Computed values

formula; space group; functional; result
Ni2RhZnC; P4/mmm; r²SCAN; "field gradient Vzz (Ni) -3.24 ×10²¹ V/m²; field gradient's asymmetry (Ni) 0.65; quadrupole coupling size (Ni) 12.7 MHz; highest NQR line (Ni) 6.78 MHz; field gradient Vzz (Rh) -1.62 ×10²¹ V/m²; field gradient's asymmetry (Rh) 0.00"
Cr(SO4)2Br; C2/m; r²SCAN+U+rVV10; "field gradient Vzz (Cr) -2.02 ×10²¹ V/m²; field gradient's asymmetry (Cr) 0.67; quadrupole coupling size (Cr) 7.33 MHz; highest NQR line (Cr) 3.92 MHz; field gradient Vzz (S) -3.26 ×10²¹ V/m²; field gradient's asymmetry (S) 0.18"
La4YS5; I4/m; r²SCAN; "field gradient Vzz (La) 2.21 ×10²¹ V/m²; field gradient's asymmetry (La) 0.11; quadrupole coupling size (La) 11.0 MHz; highest NQR line (La) 2.36 MHz; field gradient Vzz (Y) 4.46 ×10²¹ V/m²; field gradient's asymmetry (Y) 0.00"
Pd15Sn4Sb; P4/mmm; r²SCAN; "field gradient Vzz (Sb) 1.58 ×10²¹ V/m²; field gradient's asymmetry (Sb) 0.00; quadrupole coupling size (Sb) 20.8 MHz; highest NQR line (Sb) 6.24 MHz"